DFT results

At the ωB97M-V/SMD//B3LYP-D4 level, the aqueous cleavage of the Si-C bond of SiF3-CH2OH (a cluster model of a low-k film, as made or after a plasma) by HF (3 further explicit waters, etchant at 1 mol/L, associative path) (remark: this method missed its lab check) shows a gas-phase ΔEel part of the activation Gibbs energy at 25 °C of 120.3 kJ mol⁻¹, a contribution of implicit solvation to the free energy of activation at 25 °C of 22.6 kJ mol⁻¹, a vibrational zero-point term in the activation Gibbs energy at T = 25 °C of -13.4 kJ mol⁻¹, a thermal enthalpy term ΔH‡_therm of the Gibbs energy of activation at 25 °C of -0.2 kJ mol⁻¹ and a −TΔS contribution to ΔG‡ at 25 °C of -2.1 kJ mol⁻¹. According to ωB97M-V/SMD//B3LYP-D4, the aqueous cleavage of the Sc-N bond of Sc(OH)F(H2O)-NHSc(OH)2(H2O) (a cluster model of ScN) by HCl (3 further explicit waters, etchant at 1 mol/L, its parts already together, a path on which the metal first binds the new group) (remark: this method missed its lab check; the metal has fewer neighbors than in many solids, so may react far more easily than its film; the metal may hold too few waters; ωB97M-V's barriers on metals are below measured ones; forms with a further bridge, which can be much lower, were left out) has a gas-phase ΔEel part of the activation Gibbs energy at 25 °C of 26.5 kJ mol⁻¹, a contribution of implicit solvation to the free energy of activation at 25 °C of 28.7 kJ mol⁻¹, a vibrational zero-point term in the activation Gibbs energy at T = 25 °C of -3.4 kJ mol⁻¹, a thermal enthalpy term ΔH‡_therm of the Gibbs energy of activation at 25 °C of -3.3 kJ mol⁻¹ and a −TΔS contribution to ΔG‡ at 25 °C of 5.8 kJ mol⁻¹.